Calculated properties

With DFT (PBEsol), we obtain for rhombohedral SrIn$_{2}$SnO$_{6}$ in R$\bar{3}$ (+0.5% isotropic strain within the (0001) plane) a mean electron mass of 0.32 m_e.
With r2SCAN+D3(BJ), we obtain for trigonal MoW$_{3}$Se$_{7}$Te in P3m1 a mean electron mass of 0.61 m_e.
Calculations on orthorhombic lithium tantalate (LiTaO$_{3}$) in Cmmm with AM05 yield a mean electron mass of 0.48 m_e.
With r2SCAN+D3(BJ)-ATM, we obtain for monoclinic C$_{3}$H$_{8}$ClNO$_{4}$ in P2$_{1}$/c (at 1 gigapascals) a mean electron mass of 1.25 m_e.
With r2SCAN+D3(BJ)-ATM, we obtain for Ti4N2O5 in I4cm (on the lattice of Zr4N2O5) a mean electron mass of 4.80 m_e.
Calculations on ZnHgS2 in P21/m (on the lattice of CdHgS2) with HSEsol yield a mean electron mass of 0.21 m_e.
With vdW-DF-cx, we obtain for orthorhombic BaSrRhH$_{5}$ in Imm2 (under uniaxial strain of +2.4% in the [100] direction, other dimensions fixed) a mean electron mass of 0.67 m_e.
With DFT (r2SCAN), we obtain for SnMgO2 in P21/m (on the lattice of SnCdO2) a mean electron mass of 0.67 m_e.